crystal	symmetry	system	functional	remark	result
amorphous Ga<sub>2</sub>O<sub>3</sub>	-	Ga atom (neighbours O at 1.82, 1.84 and 1.88 Å; H at 1.58 Å; nearest metal Ga at 3.03 Å; 1.58 Å from the defect) at an O vacancy holding one H (charge +1; as H on metal; the missing O was bonded to 3 Ga; nearest metals Ga at 1.7 Å, Ga at 1.9 Å, Ga at 2.3 Å, Ga at 3.0 Å and Ga at 3.7 Å)	LAK ΔSCF on r2SCAN geometries	not checked against measurements; a learned potential made the glass; without the cell's charged background, about 0.2 eV higher per unit of positive charge	Ga 2p BE shift vs. mean Ga BE of the defect-free film 0.31 eV
orthorhombic antipolar HfO<sub>2</sub> (space group No. 61, Pbca) containing gadolinium on 6.25% of its cation sites and charge-balancing oxygen vacancies on 1.56% of its O sites	-	epitaxial constraint: polar phase (001), biaxial strain -1%, orientation of lowest energy for this phase, 1 SQS, Hf<sub>30</sub>Gd<sub>2</sub>O<sub>63</sub>	r2SCAN+rVV10	not checked against measurements	minimum pseudocubic lattice parameter 4.986 Å; second-longest pseudocubic lattice parameter 5.105 Å; largest pseudocubic lattice parameter 5.198 Å
reaction CH2C(CH2)NC* → CH2CCH2* + CN* on Ni-terminated δ-Ni2Si(100) (axes b < a < c) precovered with 8.6 SiCl per nm²	-	lateral cell area: 1.05 nm²	harmonic transition-state theory on optB88-vdW//rev-vdW-DF2	the same calculation in rev-vdW-DF2 missed its lab check on clean surfaces' barriers; the layer has a lower arrangement that the search missed; the layer rearranges into a higher form than its reference, and a lower one may exist	base-10 logarithm of the forward reaction rate constant in s⁻¹ at 200 °C -5.0; base-10 logarithm of the forward reaction rate constant in s⁻¹ at 300 °C -2.2; base-10 logarithm of the forward reaction rate constant in s⁻¹ at 400 °C -0.3
monoclinic HfO2	P21/c	Al on Hf's site next to interstitial Cu, charge +2, atom: Al with 6 O at 1.84 to 2.19 Å and 1 Cu at 2.52 Å, part of the defect	r2SCAN ΔSCF	such values missed their lab check, which had only other elements	Al 2p core-level shift with respect to Al_Hf in the -1 charge state 0.62 eV; initial-state contribution to the Al 2p core-level shift relative to substitutional Al on the Hf site in charge state -1 0.65 eV; Al 2p XPS shift due to final-state effects (referenced to aluminum substituting for hafnium in the -1 charge state) -0.03 eV
clean (10-10)-oriented GaN surface	-	O atom (bonded to N and Ga of the surface) of adsorbed atomic O, adsorbed at an areal density of 1.01/nm²	HSE06 ΔSCF on r2SCAN+rVV10 geometries	not checked against measurements	ΔE<sub>B</sub>(O 1s) relative to O bound to 2 H in H<sub>2</sub>O(g) -4.48 eV
Re	P63/mmc	free-standing 0.48 nm thick (10-10) film, 4 atomic layers, both faces Re-terminated and cut 0.80 Å above the next layer, 300 K, current along [1-210]	DFT (r2SCAN)	not checked against measurements	Sharvin conductance per width G<sub>Sh</sub>/W at a Fermi-level offset of -0.2 eV 9.12 G₀/nm; Sharvin conductance per width G<sub>Sh</sub>/W at a Fermi-level offset of -0.1 eV 9.30 G₀/nm; Sharvin conductance per width G<sub>Sh</sub>/W at a Fermi-level offset of +0.1 eV 8.86 G₀/nm; Sharvin conductance per width G<sub>Sh</sub>/W at a Fermi-level offset of +0.2 eV 8.63 G₀/nm
(101) surface of α-cristobalite SiO<sub>2</sub> with a single-silanol density of 4.9 nm⁻²	-	O atom (in C4FeO4; bonded to C; O-C 1.14 Å; one of 2 alike) of the adsorbed product of the step Fe(CO)5 → Fe(CO)4* + CO, adsorbed at an areal density of 0.61/nm²	r2SCAN on r2SCAN+rVV10 geometries	the product may have lower forms	ground-state Bader charge of O -1.12 e; spread of the O 1s initial-state shifts across like atoms (highest minus lowest) 0.18 eV
polar o-Hf<sub>0.5</sub>Zr<sub>0.5</sub>O<sub>2</sub> co-doped on the cation sublattice with Y (6.25%) and Ta (6.25%)	-	(001)-oriented film at 0% epitaxial strain, biaxial, one Hf<sub>14</sub>Zr<sub>14</sub>Y<sub>2</sub>Ta<sub>2</sub>O<sub>64</sub> special quasirandom structure, uniform switching through the Pbcm phase, oxygen ions passing through the cation planes	DFT (LDA)	the same calculation in r2SCAN+rVV10 missed its lab check; real films switch at far lower fields	intrinsic switching field from the maximum slope of the energy path, forward 16.9 MV/cm; E<sub>c</sub> (intrinsic, max. path slope, backward) 17.1 MV/cm
bare m-ZrO<sub>2</sub>(-111) surface	-	N atom (in C12H29N3Ta; bonded to 2 C and Ta; one of 2 alike) of reacted Ta(NtBu)(NEt2)3 (split into C12H29N3Ta (on O and Zr) and C4H10N (on Zr)), adsorbed at an areal density of 0.56/nm²	r2SCAN+rVV10	other products may be lower	distance from N to its nearest bonded C neighbour 1.46 Å; largest bond length d(N–C) 1.47 Å; bond length d(N-Ta) 1.99 Å; vertical distance above the highest heavy atom of the adsorbate-free surface 2.4 Å
the reaction Ti(N(CH3)2)3Cp(g) + SiH4(g) → TiSi(s) + 3 CH3NCH2(g) + 5/2 C2H4(g) + H2(g)	-	-	r2SCAN+rVV10//rev-vdW-DF2	this method missed its lab check, putting depositions too far uphill	ΔE<sub>rxn</sub> (electronic) 4.52 eV; Gibbs free energy of reaction at 200 °C and 1 bar partial pressure of each gas 0.90 eV; Gibbs free energy of reaction at 300 °C and 1 bar partial pressure of each gas 0.20 eV; Gibbs free energy of reaction at 400 °C and 1 bar partial pressure of each gas -0.49 eV
IrO<sub>2</sub>	#136	Zr atom occupying an Ir lattice site (Zr<sub>Ir</sub>)	PBEsol on r2SCAN geometries	not checked against measurements	heat of solution of zirconium (references: bulk Zr and bulk Ir) -6.63 eV
zinc-blende CdTe	#216	In atom occupying a Cd lattice site (In<sub>Cd</sub>), ground-state configuration in each charge state	hybrid DFT (HSE06)	not checked against measurements	isotropic elastic dipole in charge state +1 with the Fermi level at the VBM (positive for lattice expansion) 1.6 eV
a-ZnSnO<sub>3</sub>	-	one Ne atom, at one cell's bottleneck, in a ring of 2 Sn, 4 Zn and 6 O atoms, centred 1.44 Å from the nearest atom of the undisturbed glass, closest contact Ne to O 2.18 Å	PBE0-D3(BJ) on r2SCAN+rVV10 geometries	not checked against measurements; a learned potential made the glass; bonds of the glass change; the energy may include a settling of the glass	diffusion barrier (highest point on the lowest-barrier path through the glass, relative to the lowest-energy site) 2.32 eV
orthorhombic antipolar HfO<sub>2</sub> (space group No. 61, Pbca) containing thulium on 12.5% of its cation sites and charge-balancing oxygen vacancies on 3.12% of its O sites	-	no applied stress, one SQS realization with cell contents Hf<sub>28</sub>Tm<sub>4</sub>O<sub>62</sub>	DFT (PBEsol)	not checked against measurements	energy relative to the polar o-phase (Pca2_1) -3.3 meV per formula unit
amorphous oxide of In and Zn in the atomic ratio 1:3	-	Zn atom (bonded to 4 O; 3.00 Å from the defect) at interstitial H (charge +1; as a hydroxyl; nearest metals Zn at 2.4 Å, Zn at 2.4 Å, Zn at 2.5 Å, Zn at 2.5 Å and In at 3.0 Å)	LAK on r2SCAN geometries	such values missed their lab check; a learned potential made the glass; includes a lasting rearrangement of the glass; the sign means little, as η is near 1	⁶⁷Zn quadrupole coupling constant (C_Q) 25.4 MHz
cubic Y<sub>2</sub>O<sub>3</sub>	#206	Bi atom occupying an Y lattice site (Bi<sub>Y</sub>), charge +1, spin 1/2, on the Y site with 6 O at a mean 2.28 Å, about S6 symmetry, nucleus: O with 1 Bi at 2.26 Å and 3 Y at 2.29 to 2.37 Å, 2.26 Å from the atom with the most spin, mean of 6 alike	DD-PBE0 on HSE06 geometries	this charge is never the stable one	isotropic part of the ¹⁷O hyperfine tensor -41.4 MHz; ¹⁷O anisotropic hfi parameter (A∥ − a)/2 -20.4 MHz; ¹⁷O NQCC -4.26 MHz; ∫(ρ↑ − ρ↓) dV over the atom's Voronoi cell 0.124 electrons
RuAl	#221	vacancy-assisted Y migration, Ru-substitutional, in a pair with V_Ru, rich limits at Δμ<sub>i</sub> = 0 or zero vacancy formation energy, whichever is reached first, without other compounds	RPBE on r2SCAN geometries	the same calculation in r2SCAN missed its lab check; an upper bound; diffusion in real samples may be far faster	activation energy of diffusion with equilibrium vacancies, Ru-rich 3.42 eV; activation energy of diffusion with equilibrium vacancies, Al-rich 2.16 eV
gaseous Cr(CO)5(CNMe)	-	name: pentacarbonyl(methyl isocyanide)chromium	r2SCAN-D4//ωB97X-D3(BJ)	not checked against measurements; the double hybrid and the other functionals disagree	adiabatic ionization energy (AIE) 7.72 eV
Mo(CO)6* → Mo(CO)5* + CO* on Si-terminated Mo5Si3(110)	-	-	rev-vdW-DF2	this method missed its lab check	activation energy (E<sub>a</sub>) relative to the adsorbed reactant state 0.57 eV; saddle-point energy with respect to the gaseous reactant 0.21 eV
TiN(100) with one N at 4.3 Å depth replaced by W	-	W moves off-site on relaxation	BEEF-vdW on rescaled rev-vdW-DF2 geometries	the same calculation in rev-vdW-DF2 missed its lab check on pure metals	defect formation energy of substitutional W at N site, referenced to elemental solid W and gaseous NH<sub>3</sub> minus 3/2 H<sub>2</sub> 10.62 eV
perovskite SrTiO3 with 4 Bi for Sr and 4 Sc for Ti in 8 formula units	-	one quasi-random cell, stress-free, space group Cc, pseudocubic axes a ≤ b ≤ c	DFT (LDA)	not checked against measurements; omits the quantum motion that keeps real SrTiO3 non-polar; includes local shifts around the defects	average polar displacement of Ti along a 0.045 Å; average polar displacement of Ti along b 0.128 Å; average polar shift of Ti in the c direction 0.128 Å
amorphous oxide of In and Zn in the atomic ratio 1:2	-	Zn atom (with a share of the trapped electrons; neighbours O at 1.92, 1.98 and 2.10 Å; nearest metal Zn at 2.39 Å; 1.83 Å from the defect) at an O vacancy (charge 0; the missing O was bonded to 1 In and 3 Zn; nearest metals Zn at 1.7 Å, Zn at 1.8 Å, In at 2.2 Å, Zn at 2.7 Å and In at 3.0 Å)	HSE06 on r2SCAN geometries	such values missed their lab check; a learned potential made the glass; it may ionize in a larger cell; includes a lasting rearrangement of the glass	⁶⁷Zn quadrupole coupling constant (C_Q) 21.5 MHz; η (EFG) 0.61
CH<sub>3</sub>O(ads) on Ru(0001) at a preadsorbed DMBD coverage of 1.3 nm⁻²	-	1.59 nm² cell, dmbd: 2,3-dimethylbutadiene	optB88-vdW//rev-vdW-DF2	the same calculation in rev-vdW-DF2 missed its lab check on clean surfaces; the clean surface's cell may differ in width	ΔE<sub>ads</sub> relative to the clean surface (positive = weaker adsorption) 0.15 eV
the aqueous cleavage of the Si-Si bond of SiF3-Si(OH)3 (a cluster model of silicon) by HF2⁻	-	3 further explicit waters, etchant at 1 mol/L, associative path	LC-ωPBE-D3(BJ)/SMD//B3LYP-D4	this method missed its lab check	Gibbs free energy change at 25 °C from the separated reactants to transition state 4 (in which 2 H transfers occur) 51.0 kJ/mol; ΔG of the product complex vs. separated reactants (25 °C) -167.4 kJ/mol